compound, case, functional, remark, ionization potential [eV]
CrFeBr6, "sheet, +0.8% biaxial strain in its plane", DFT-PBE, not the ground state, 6.57
ScSb3SeTe5, sheet, DFT-PBE, doubtful, 5.12
HfSSe, "sheet, +0.8% uniaxial strain along a shortest lattice vector", hybrid DFT (HSE06), -, 6.28
tin(II) oxide, freestanding sheet, DFT-PBEsol, -, 5.46
VSSe, sheet, DFT-PBE, -, 5.72
GeSSe, "freestanding sheet, ε_biax = +4% in plane", LAK, doubtful, 6.89
stannic sulfide, freestanding sheet, hybrid DFT (HSE06), -, 7.34
Pd2TeSeS2, "sheet, +1% biaxial strain in its plane", PBE0@PBE, doubtful, 6.32
arsenious oxide, freestanding sheet, vdW-DF2, -, 6.34
boron nitride, "freestanding sheet, ε_biax = +1.5% in plane", DFT-PBEsol, -, 5.95
BiSbSe3, sheet, DFT-PBEsol, -, 5.75
PtSSe, freestanding sheet, DFT (LDA), doubtful, 6.51
InSbSeTe2, "sheet, on the lattice of BiSbSeTe2", DFT-PBE, doubtful, 5.06
PbSnO2, "freestanding sheet, -0.75% uniaxial strain along the shortest lattice vector", revPBE, doubtful, 5.38
SrBi2O4, "freestanding sheet, ε_biax = +0.75% in plane", DFT-PBE, -, 4.73
CdBi2SnS6, freestanding sheet, DFT-PBE, doubtful, 6.32
W2SSe3, "freestanding sheet, in-plane uniaxial ε = +1.6%, ⊥ shortest lattice translation, other dimensions kept constant", DFT (r2SCAN), doubtful, 5.64
HfPtS2Se2, sheet, DFT-PBEsol, -, 5.43
InGaSe2, "sheet, +4.8% biaxial strain in its plane", rSCAN, -, 6.01
Hf2TiS6, sheet, vdW-DF, -, 6.34
indium(II) telluride, freestanding sheet, PBE+D3(BJ), -, 5.45
HfSTe, "freestanding sheet, ε_biax = +1.2% in plane", DFT-PBE, doubtful, 4.74
Zr2N2ClBr, freestanding sheet, DFT-PBE, doubtful, 6.30
Ga3Se2S, "freestanding sheet, ε_biax = -1.5% in plane", HSE06@PBE, -, 6.50